Computed values

Compound, Space group, System, Functional, Remark, γ_surf [J m-2], experiment
GeSc2SeTe3, Imm2, "(010) face, 5.9 Å thin film", DFT-PBEsol, doubtful: it includes the strain energy of another functional's geometry, 0.3, -
KTlCl2, P-3m1, "(10-10) face, 3.7 Å thin film", PBE+D4, doubtful: it includes the strain energy of another functional's geometry, 0.2, -
NiNbO4, P2/c, "(001) face, 7.5 Å thin film", DFT-r2SCAN, -, 1.3, -
ZrTiSi2, P21/m, "(100) face, 10.3 Å thin film", PET-MAD-S 1.6 (machine-learned potential), -, 1.9, -
t-hafnium oxide, -, "(100) face, 9.0 Å thin film", revPBE, doubtful: it includes the strain energy of another functional's geometry, 1.4, -
TiNb2CN2, Imm2, "(010) face, 4.3 Å thin film", optB88-vdW, doubtful: it includes the strain energy of another functional's geometry, 1.7, -
Pb2SSe, R-3m, "(11-20) face, 8.5 Å thin film", LDA (VWN), doubtful: it includes the strain energy of another functional's geometry, 0.4, -
MnCo2Pd, P4mm, "(110) face, 7.8 Å thin film", revPBE, doubtful: it includes the strain energy of another functional's geometry, 1.7, -
SnGe2Te3, Cm, "(010) face, 8.5 Å thin film", DFT-PBEsol, -, 0.3, -
KSn2AsBr2, P-6m2, "(11-20) face, 8.3 Å thin film", DFT-PBE, doubtful: it includes the strain energy of another functional's geometry, 0.2, -
FeB-type manganese monoboride, Pnma, "(001) face, 6.1 Å thin film", DFT-r2SCAN, doubtful: it includes the strain energy of another functional's geometry, 3.4, -
CeAuSb2, P4/nmm, "(100) face, 6.6 Å thin film", PET-OMat-S (machine-learned potential), -, 0.7, -
YHg, Pm-3m, "(110) surface, 7.8 Å film", SevenNet-0 (machine-learned potential), -, 0.6, -
Ga2NP, Pmn21, "(100) face, 7.0 Å thin film", DFT-PBEsol, -, 0.6, -
ScCuSi, P-62m, "(10-10) surface, 21.9 Å film", PW91, doubtful: it includes the strain energy of another functional's geometry, 1.9, -
Au3Cd2, C2/m, "(001) face, 14.2 Å thin film", DFT-PBE, doubtful: it includes the strain energy of another functional's geometry, 0.6, -
indium vanadate-V, -, "(010) face, 11.5 Å thin film", SevenNet-0 (machine-learned potential), -, 0.5, -
Cs2PtC2, P-3m1, "(11-20) face, 11.5 Å thin film", DFT-r2SCAN, -, 0.3, -
Li3Mo2AlO6, C2/m, "(100) face, 4.5 Å thin film", DFT (LDA), -, 2.7, -
Al2PAs, R3m, "(11-20) face, 4.0 Å thin film", DFT-PBE, -, 0.6, -
GeSiCSn, P3m1, "(11-20) surface, 7.4 Å film", AM05, doubtful: it includes the strain energy of another functional's geometry, 0.9, -
Ti6CN5, C2/m, "(010) face, 9.0 Å thin film", PET-OMat-S (machine-learned potential), -, 2.6, -
chalcopyrite cadmium germanium phosphide, I-42d, "(110) face, 10.1 Å thin film", SevenNet-l3i5 (machine-learned potential), -, 0.5, -
Co2Al, P-3m1, "(11-20) face, 7.9 Å thin film", DFT-PBEsol, -, 2.4, -
CdHgTe2, P3m1, "(11-20) surface, 4.5 Å film", optB88-vdW, doubtful: it includes the strain energy of another functional's geometry, 0.2, -
TiNbAlC, P-3m1, "(10-10) face, 5.3 Å thin film", DFT-PBE, doubtful: it includes the strain energy of another functional's geometry, 2.5, -
InAl2SbAs2, Imm2, "(100) face, 10.5 Å thin film", PBEsol+D3(BJ), doubtful: it includes the strain energy of another functional's geometry, 0.9, -
Ga4AlAs5, Cm, "(11-20) face, 8.1 Å thin film", MS2, doubtful: it includes the strain energy of another functional's geometry, 0.7, -
In3Al2As2Sb3, Imm2, "(100) surface, 4.4 Å film", DFT-PBE, -, 0.4, -
Na6ZnSn2, C2/m, "(010) face, 5.5 Å thin film", DFT-r2SCAN, -, 0.3, -
Ta2Nb2C3, R3m, "(11-20) face, 4.7 Å thin film", DFT-r2SCAN, doubtful: it includes the strain energy of another functional's geometry, 3.4, -
4H-Cu, P63/mmc, "(0001) surface, 4.1 Å film", LDA (VWN), doubtful: it includes the strain energy of another functional's geometry, 1.8, Cu (Fm-3m): mean surface energy 1.65 J/m²